Calculated properties

tetragonal FeNiIrZn [I-4m2]
functional: r²SCAN
interband ε2 averaged over 800–2500 nm: 24

hexagonal GaNbS2 [P-6m2]
functional: r²SCAN
interband ε2 averaged over 800–2500 nm: 26

hexagonal SrCu2Ga3 [P6/mmm]
functional: r²SCAN
interband ε2 averaged over 800–2500 nm: 29

tetragonal Ba5Ge3 [P4/ncc]
functional: r²SCAN
interband ε2 averaged over 800–2500 nm: 12

rhombohedral La8Ge3SbTe4 [R-3m]
functional: r²SCAN+rVV10
interband ε2 averaged over 800–2500 nm: 6.5

tetragonal Li2Mn2As2H [I4/mmm]
functional: r²SCAN
interband ε2 averaged over 800–2500 nm: 10

URh5Zn2 [I4/mmm]
functional: r²SCAN
interband ε2 averaged over 800–2500 nm: 48

orthorhombic YIrSn2 [Cmcm]
functional: r²SCAN
interband ε2 averaged over 800–2500 nm: 23